DFT results

crystal	symmetry	case	theory	remark	result
tetragonal copper dialuminide (CuAl2)	I4/mcm, tetragonal	off-center substitutional Cl on the Al site, θ phase, 96-atom host supercell	DFT (r2SCAN)	the lone Cl has another site of nearly the same energy	Bader charge of Cl -1.04 e; shortest Cl-Al distance 2.39 Å; displacement of Cl off the lattice site 1.30 Å; coordination number of Cl 3; relaxation volume 14.5 Å³; lowest principal value of the elastic dipole tensor 6.7 eV
amorphous HfO2/amorphous SiO2 stack sandwiched between TiN(001) electrodes with 1.7 additional oxygen atoms/nm²	-	added Cl atom (bonded to 2 Hf at 2.35 to 2.51 Å and 1 Ti at 2.69 Å; 2.4 Å into the amorphous HfO2 from the electrode's outer plane) at Cl on O's site (2.4 Å into the amorphous HfO2 from the electrode's outer plane) in a stack	DFT (r2SCAN)	one small model of the interface; the stack has a lower, rebuilt form; includes a wider rearrangement of the stack	Bader charge of Cl (ground state) -0.70 e; gain of electrons on the atom with a core hole (in the bands within about 1 eV of the Fermi level) 0.03
AlN(10-10) with one OH on each surface Al atom and one H on each surface N atom	-	Cl atom (bonded to Zr; one of 4 alike) of intact adsorbed ZrCl4, surface coverage 1.08 nm⁻²	r2SCAN on r2SCAN+rVV10 geometries	the surface is metastable, as it has a lower form	Bader charge of Cl (ground state) -0.61 e; Bader charge of Cl (with the core hole, counting its charge) 0.09 e; adsorbate's gain of Bader electrons with the core hole (which overstates the charge transfer) 0.13; range of the initial-state Cl 2p3/2 shifts over the like atoms (highest less lowest) 0.10 eV
amorphous HfO2 with 6.7 OH per nm²	-	Cl atom (in Cl3Zr; bonded to Zr; one of 2 alike) of the adsorbed product of the step O-H* + ZrCl4 → O-ZrCl3* + HCl, coverage 0.84 per nm²	r2SCAN on r2SCAN+rVV10 geometries	one small patch, and a learned potential made the glass; the product may have lower forms	Bader charge of Cl (ground state) -0.65 e; Bader charge of Cl (with the core hole, counting its charge) 0.09 e; adsorbate's gain of Bader electrons with the core hole (which overstates the charge transfer) 0.21; range of the initial-state Cl 2p3/2 shifts over the like atoms (highest less lowest) 0.31 eV
fluorinated bixbyite Y2O3(111) at a bridging F coverage of 3.1 nm⁻²	-	Cl atom (bonded to 3 Y of the surface) of reacted MoO2Cl2 (split into ClMoO2 (on O and Y) and Cl (on Y)), surface coverage 0.52 nm⁻²	r2SCAN on r2SCAN+rVV10 geometries	other products may be lower	Bader charge of Cl (ground state) -0.81 e; Bader charge of Cl (with the core hole, counting its charge) -0.01 e; adsorbate's gain of Bader electrons with the core hole (which overstates the charge transfer) 0.17
4H-SiC	P63mc	Cl on C's site next to interstitial O, 4H polytype, charge +3, on the C site with 4 Si at 1.88 to 1.90 Å, atom: Cl with 4 Si at 2.25 to 2.34 Å and 1 O at 2.55 Å, part of the defect	DFT (r2SCAN)	-	Bader charge of Cl (ground state) -0.90 e
SiO2(101) (α-cristobalite, 4.9 OCH3 nm⁻²)	-	Cl atom (in CH3AlCl; bonded to Al) of reacted AlMe2Cl (split into CH3AlCl (on O) and C2H6 (with CH3 from the slab, with no bond to the surface)), surface coverage 0.61 nm⁻²	r2SCAN on r2SCAN+rVV10 geometries	other products may be lower	Bader charge of Cl (ground state) -0.82 e; Bader charge of Cl (with the core hole, counting its charge) 0.01 e; adsorbate's gain of Bader electrons with the core hole (which overstates the charge transfer) 0.09
bare Cu2O(111)	-	Cl atom (in Cl3Si; bonded to Si, and to Cu of the surface) of reacted SiCl4 (split into Cl3Si (on Cu and O) and Cl (on Cu)), coverage 0.81 per nm²	r2SCAN on r2SCAN+rVV10 geometries	another termination may be more stable; the surface is metastable, as it has a lower form; includes a rearrangement of the slab; other products may be lower; less sure, as electrons probably drifted into a level that the hole pulls down	Bader charge of Cl (with the core hole, counting its charge) -0.05 e; adsorbate's gain of Bader electrons with the core hole (which overstates the charge transfer) 0.27
NbC	Fm-3m	Cl trapped at a vacancy of C, Cl next to 6 Nb and 12 C	DFT (r2SCAN)	-	Bader charge of Cl -0.86 e; Bader volume of Cl 15.4 Å³
amorphous InGaZnO4 with 6.9 OH per nm²	-	Cl atom (in Cl2HOSi; bonded to Si; one of 2 alike) of the adsorbed product of the step O-SiCl3* + H2O → O-SiCl2(OH)* + HCl (earlier: SiCl4 binds at O-H and loses Cl as HCl), coverage 0.86 per nm²	r2SCAN on r2SCAN+rVV10 geometries	one small patch, and a learned potential made the glass; the surface is metastable, as it has a lower form; the product may have lower forms	Bader charge of Cl (ground state) -0.76 e; Bader charge of Cl (with the core hole, counting its charge) 0.04 e; adsorbate's gain of Bader electrons with the core hole (which overstates the charge transfer) 0.13
hexagonal hafnium metal (Hf)	P6_3/mmc, hexagonal	chlorine interstitial defect, most stable position, Cl coordination: 6 Hf	DFT (r2SCAN)	-	Bader charge of Cl -1.37 e; Bader volume of Cl 16.6 Å³
clean (110) surface of tungsten	-	Cl atom (bonded to Si; one of 2 alike) of intact adsorbed Si2Cl6, surface coverage 0.88 nm⁻²	r2SCAN on r2SCAN+rVV10 geometries	at best metastable, as a reacted form is lower; a charge-transfer final state, so the main line may lie higher	Bader charge of Cl (with the core hole, counting its charge) -0.09 e; adsorbate's gain of Bader electrons with the core hole (which overstates the charge transfer) 0.87
O-covered Ir(111) (0.25 ML, fcc sites, 2×2)	-	Cl atom (bonded to 3 Ir of the surface) of reacted MoOCl4 (split into Cl3MoO (on Ir and O) and Cl (on Ir)), surface coverage 0.98 nm⁻²	r2SCAN on r2SCAN+rVV10 geometries	other products may be lower	Bader charge of Cl (ground state) -0.33 e; Bader charge of Cl (with the core hole, counting its charge) 0.03 e; adsorbate's gain of Bader electrons with the core hole (which overstates the charge transfer) 0.70
trigonal niobium subnitride (Nb2N)	P-31m, trigonal	chlorine interstitial defect, another low-energy site, Cl takes the site of one N and kicks it out, Cl with 6 Nb neighbors and 0.04 Å from the nearest ideal N site, host N off-lattice	DFT (r2SCAN)	-	Bader charge of Cl -1.25 e; Bader volume of Cl 14.4 Å³
(2×2)-O_hcp/Ru(0001) at θ_O = 0.25	-	Cl atom (in Cl4W; bonded to W, and to 2 Ru of the surface; Cl-W 2.75 Å, Cl-surface Ru 2.52 Å) of reacted WCl6 (split into Cl4W (on O and Ru) and 2 × Cl (on Ru)), surface coverage 0.99 nm⁻²	r2SCAN on r2SCAN+rVV10 geometries	other products may be lower	Bader charge of Cl (ground state) -0.48 e; Bader charge of Cl (with the core hole, counting its charge) -0.01 e; adsorbate's gain of Bader electrons with the core hole (which overstates the charge transfer) 0.71
additional Cl atom in a-Ta4N	-	in one cell, at the highest saddle of the easiest endless path, with nearby atoms Ta 2.26, Ta 2.26, Ta 2.40, Ta 2.44 Å away	DFT (r2SCAN)	a learned potential made the glass	Bader charge of Cl -1.04 e; rough partial volume of Cl 16.7 Å³; largest displacement of a host atom (one of Ta) 0.53 Å